DFT (r2SCAN) predicts that lanthanum tantalate (P2_1/c) has a bulk modulus B0 of 136 GPa. DFT (r2SCAN) gives Hf8FeCo2 (C2/m) a Bader partial charge averaged over Hf sites of 0.80 e, a Bader partial charge averaged over Fe sites of -2.06 e and a Bader partial charge averaged over Co sites of -2.16 e. r2SCAN+rVV10 predicts that AuPS2 (Pm) has a single-crystal elastic constant C11 of 132 GPa, a single-crystal elastic constant C12 of 4.2 GPa, a single-crystal elastic constant C13 of 13.3 GPa, a single-crystal elastic constant C22 of 144 GPa, a single-crystal elastic constant C23 of 9.7 GPa and a single-crystal elastic constant C33 of 27.0 GPa. DFT (r2SCAN) gives ErPdAl (Pnma) an unscreened Drude plasma frequency ħω_p of 3.74 eV, a minimum Drude plasma frequency over polarization directions of 2.94 eV, a lowest-energy plasmon of 14.48 eV, a LSPR quality factor −ε′/ε″ (λ = 633 nm) of 0.22, a total solar absorptance of an opaque surface of 39 % and a visible light transmittance of a 10 nm film of 24 %. r2SCAN+U shifted to the HSE06 gap predicts that Co3Ti3Te2O16 (Cm) has a calculated absorption onset relative to the band gap of 0.05 eV, a direct absorption onset at α = 10 μm⁻¹ of 3.18 eV, an optical absorption coefficient for vertical transitions at a wavelength of 589 nm of 1.1 per μm and a photovoltaic efficiency limit of a 0.5 μm film from direct optical transitions of 24.2 %. DFT (r2SCAN) predicts that LiAcMgPt2 (I-4m2) has a Bader partial charge averaged over Li sites of 0.85 e, a Bader partial charge averaged over Ac sites of 1.73 e, a Bader partial charge averaged over Mg sites of 1.49 e and a Bader partial charge averaged over Pt sites of -2.04 e. r2SCAN+rVV10 predicts that Fr2Au2S3 (C2/c) has an average atomic basin volume of francium from Bader analysis of 40.7 Å³, an average atomic basin volume of gold from Bader analysis of 28.2 Å³ and an average atomic basin volume of sulfur from Bader analysis of 27.6 Å³. DFT (r2SCAN) predicts that Sc2Mo4Al3C3 i-MAX phase has a 3d-projected local density of states at the Fermi level per eV per scandium atom of 0.58, a 4d-projected local density of states at the Fermi level per eV per molybdenum atom of 1.11, a 3p-projected local density of states at the Fermi level per eV per aluminum atom of 0.23 and a 2p-projected local density of states at the Fermi level per eV per carbon atom of 0.12. DFT (r2SCAN) gives Ni5Zn2Sn (I4/mmm) a calculated Eg of 0.0 eV. r2SCAN+rVV10 predicts that C12H22CoN4O6 (P-1) has an electron DOS mass mde of 17 m0, an effective DOS Nc (T = 300 K) of 1.7e+21 cm^-3, a ΔE to next CB (same spin) of 1.45 eV, an energy separation to the opposite-spin conduction band minimum of 1.68 eV, a hole eff. mass of 47 m0 and a hole density-of-states effective mass of 10 m0. r2SCAN+rVV10 predicts that C6H16Br2GeP2 (C2/c) has an enthalpy of formation of -0.3 eV per atom. DFT (r2SCAN) gives CaCo2CP (Cmcm) a bulk modulus B0 of 157 GPa. DFT (r2SCAN) gives NiPtZn3 (C2/c) an occupation n_3d per Ni atom of 9.1, a centroid of the occupied Ni 3d PDOS (EF = 0) of -1.52 eV, an occupation n_5d per Pt atom of 9.3, a centroid of the occupied Pt 5d PDOS (EF = 0) of -3.69 eV, an occupation n_3d per Zn atom of 10 and a centroid of the occupied Zn 3d PDOS (EF = 0) of -7.60 eV. DFT (r2SCAN) gives BaAl4 (I4/mmm) a C_abs/V of a small sphere in water (400–700 nm) of 9.9 μm²/μm³ and a C_abs/V of a small sphere in water (700–1350 nm) of 4.5 μm²/μm³. DFT (r2SCAN) predicts that AgAu2 (P-3m1) has a volume of 18 A^3/atom. DFT (r2SCAN) predicts that Ti5Mn4Ru (P4/mmm) (remark: metallic, and in good metals electrons carry most of the heat) has a B/G of 1.21, a longitudinal wave speed cL of 5.18 km s⁻¹, a sound velocity vT (shear mode) of 3.25 km s⁻¹, a mean sound velocity vm of 3.58 km s⁻¹, a TD of 442 K and a minimum lattice thermal conductivity of 1.1 W/(m K). DFT (r2SCAN) gives Zn2Al (P-3m1) a spectral width of the indefinite-permittivity range of 0.00 eV and an average interband ε₂ between 800 and 2500 nm of 86. DFT (r2SCAN) gives Ba2Pt6SiAs (R-3m) a C_abs/V of a small sphere in water (400–700 nm) of 16 μm²/μm³ and a C_abs/V of a small sphere in water (700–1350 nm) of 6.6 μm²/μm³. DFT (r2SCAN) gives Y3Au4In7 (C2/m) a N(EF) with SOC of 0.31 per eV per atom. DFT (r2SCAN) predicts that Zr3Fe8Ir (R3m) has a single-crystal elastic constant C11 of 279 GPa, a single-crystal elastic constant C12 of 105 GPa, a single-crystal elastic constant C13 of 92.8 GPa, a single-crystal elastic constant C33 of 284 GPa, a single-crystal elastic constant C44 of 81.4 GPa and a single-crystal elastic constant C14 of -10.0 GPa. DFT (r2SCAN) gives BaPt2O4 (I4_1/a) a density of electronic states at εF of 0.48 per eV per atom. DFT (r2SCAN) gives Ba3Zn2Sn3 (Cmcm) a density of electronic states at εF of 0.031 per eV per atom. r2SCAN+rVV10 predicts that NaInGaI3 (P2_1/m) has an occupation n_5s per In atom of 1.9, an occupied In 5s band centre relative to the VBM of -3.39 eV, an occupation n_5p per In atom of 1.0, an occupation n_4s per Ga atom of 1.5, an occupied Ga 4s band centre relative to the VBM of -4.93 eV and an occupation n_4p per Ga atom of 1.5. r2SCAN shifted to the HSE06 gap predicts that ruarsite (RuAsS) has a long-wavelength refractive index of 3.93, an ε∞ of 15.4, a refractive index at 589 nm of 5.09, a birefringence in the long-wavelength limit of 0.105, an optical anisotropy Δn (589 nm) of 0.649 and a direct absorption onset at α = 1 μm⁻¹ of 1.94 eV.